Calculated properties

At the PET-OMat-S (machine-learned potential) level, Zr2VGa3 (space group R-3m, #166) shows a second-order elastic constant C44 of 73.72 GPa, a polycrystalline Poisson's ratio ν (Hill average) of 0.265, a longitudinal sound velocity v_l (polycrystalline) of 5.207 km s⁻¹, a transverse wave speed c_T in a polycrystalline solid of 2.946 km s⁻¹ and an elastic-constant Debye temperature T_D of 377.1 K.
According to MACE-MPA-0 (machine-learned potential), CaRuNiO6 (space group P312, #149) has a second-order elastic constant C44 of 34.09 GPa, a polycrystalline Poisson's ratio ν (Hill average) of 0.246, a longitudinal sound velocity v_l (polycrystalline) of 3.989 km s⁻¹, a transverse wave speed c_T in a polycrystalline solid of 2.315 km s⁻¹ and an elastic-constant Debye temperature T_D of 329.9 K.